Computed values

According to r²SCAN, Fe5Ga2Al (space group I4/mmm) has a net spin moment of 1.5 Bohr magnetons per atom.